First-principles data

Calculations on the second transition state in the aqueous cleavage of the Si-O bond of Si(OH)2-O in the ring Si(OH)2O(SiH2O)2 (a cluster model of strained SiO2) by HF2⁻ with NH4⁺ (3 further explicit waters, etchant at 1 mol/L, its parts already together, associative path; at this point: Si-O breaks and 2 H transfers) with B3LYP-D4/C-PCM yield a Si–O(leaving group) distance of 2.240 Å and an unsigned wavenumber of the imaginary mode of 230 cm^-1. Calculations on In at the Σ13 (31-40)[0001] symmetric tilt grain boundary in hcp Ru (substituting on the most compressed Ru site, one solute atom per 0.83 nm²) with r2SCAN (remark: this method missed its lab check) yield a segregation energy from substitutional solution in bulk ruthenium (negative when the solute is bound) of -0.25 eV. With r2SCAN, we obtain for an O atom (bonded to 2 In and 2 Zn; 1.99 Å from the defect) at interstitial H (charge -1; as a hydroxyl; nearest metals Zn at 2.5 Å, Zn at 2.6 Å, Zn at 2.6 Å, In at 2.7 Å and In at 2.7 Å) in amorphous In-Zn-O with In:Zn = 1:2 (remark: not checked against measurements; a learned potential made the glass; it may ionize in a larger cell; metals trap two of the electrons, and in HSE06 such forms are almost never as stable as charge +1; includes a lasting rearrangement of the glass; without the cell's charged background, about 0.2 eV higher per unit of positive charge; with the core hole its sign may differ) an initial-state contribution to the O 1s binding energy shift from the average over O atoms in the defect-free film of 0.41 eV and an initial-state O 1s core-level binding energy shift relative to the same atom in the defect-free structure of 0.09 eV. Calculations on substitutional carbon on the oxygen site adjacent to substitutional magnesium on the hafnium site in monoclinic hafnia (charge -1, spin 1/2, on the O site with 3 Hf at a mean 2.08 Å, about C1 symmetry, nucleus: O with 4 Hf at 2.15 to 2.22 Å, 2.65 Å from the atom with the most spin) with DD-PBE0 on HSE06 geometries (remark: this charge is never the stable one) yield a ¹⁷O isotropic hyperfine coupling constant of -15.7 MHz, an anisotropic part b of the ¹⁷O hyperfine interaction (A∥ = a_iso + 2b) of -5.19 MHz and a site spin magnetisation (Voronoi-cell integration) of 0.033 electrons. Calculations on the reaction Hf(N(CH3)2)2(NH3)* → Hf(HN(CH3)2)(N(CH3)2)(NH2)* on Hf/N-terminated HfN(100) with rev-vdW-DF2 (remark: this method missed its lab check; further bonds break past the saddle) yield an energy barrier for the surface reaction from the adsorbed initial state of 0.97 eV. Calculations on a near-interfacial V_Si center in a Si3N4-on-Si(111) stack (1.7 Å into Si from interface 1, 4-fold Si-coordinated site) with HISS (remark: one site in one model; shallow levels aren't counted; the defect moves or rebonds away from this site) yield a Fermi-level-independent charge state within the band gap of Si of 0.00 e. Calculations on substitutional iodine on the arsenic site in ordered AlSb0.75As0.25 [P-43m] (ordered alloy) with r2SCAN+rVV10 with HSE06 band edges (remark: a charge may not be stable) yield a ZPL for capture of a valence-band hole (initial charge state +1) of 1.16 eV, a Franck–Condon shift for hole capture at charge +1 of 0.58 eV, a mean phonon energy ħω for hole capture at q = +1 of 13 meV, a lower bound on the electron–phonon coupling strength (Huang–Rhys S) for hole capture at defect charge +1 of 45.2, a classical energy barrier for hole capture by multiphonon emission at charge +1 of 0.14 eV and a FWHM at 300 K of the luminescence from hole capture by a centre of charge +1 of 0.41 eV. With r2SCAN ΔSCF, we obtain for substitutional fluorine on the oxygen site adjacent to a hafnium monovacancy in hafnon (hafnium orthosilicate) (charge -1, atom: O with 1 O at 1.49 Å and 1 Si at 1.70 Å, 1.9 Å from the defect) (remark: such values missed their lab check; less sure, as charge may have moved towards the hole) an O 1s binding energy shift with respect to the pristine bulk of 1.57 eV and a ΔEB(O 1s) due to final-state effects (vs. the pristine host) of -0.25 eV. Calculations on substitutional indium on the tin site adjacent to substitutional nitrogen on the oxygen site in cassiterite (stannic oxide) (charge +4, C1 symmetry, atom: the defect's N, with 2 O as neighbours) with r2SCAN yield an Einstein frequency along the stiffest axis (all other atoms fixed) of 987 cm^-1, an Einstein wavenumber along the intermediate principal axis (all other atoms fixed) of 939 cm^-1 and an Einstein wavenumber along the softest principal axis (all other atoms fixed) of 336 cm^-1. Calculations on Rh(cyclo[CCHCHCHCH]) adsorbed on Al/Rh-terminated RhAl(110) precovered with 2.0 Al(CH3) per nm² (supercell area of 1.01 nm²) with optB88-vdW//rev-vdW-DF2 (remark: the same calculation in rev-vdW-DF2 missed its lab check on clean surfaces; an adsorbed state may be short-lived) yield an E_f [reference phases: Rh(s), CH4(g), H2(g)] of 5.16 eV and an adsorption energy relative to that on the clean surface (positive = destabilized) of -1.12 eV. With binary-encounter-Bethe (BEB) theory on G0W0 levels//ωB97X-D3(BJ), we obtain for gaseous TaHF3 (name: trifluorohydridotantalum) (remark: not checked against measurements) a total cross section for ionization by electron impact at 10 eV of 0.141 Å², a total cross section for ionization by electron impact at 12 eV of 0.299 Å², a total cross section for ionization by electron impact at 15 eV of 0.741 Å², a total cross section for ionization by electron impact at 20 eV of 2.21 Å², a total cross section for ionization by electron impact at 30 eV of 4.72 Å² and a total cross section for ionization by electron impact at 50 eV of 7.07 Å². Calculations on one impact of a neutral 25 eV Ar atom on bare MgO(100) (incident along the normal, aimed at a point 0.1 Å from the middle of the widest gap between the top atoms, on a line that passes 1.40 Å from O at the top and 1.45 Å from Mg at the top, slab at 0 K, depths below the host's highest atom, negative above it) with r2SCAN molecular dynamics (remark: the total energy wasn't well conserved; one trajectory, not a mean) yield a total kinetic energy of the slab atoms after 37.1 fs of 10.73 eV, a total kinetic energy of the slab atoms after 80 fs of 4.79 eV, a total kinetic energy of the slab atoms after 129.6 fs of 7.64 eV, a total kinetic energy of the slab atoms after 149.4 fs of 6.34 eV, a total kinetic energy of the slab atoms after 158.6 fs of 5.97 eV and a total kinetic energy of the slab atoms after 176.8 fs of 7.10 eV.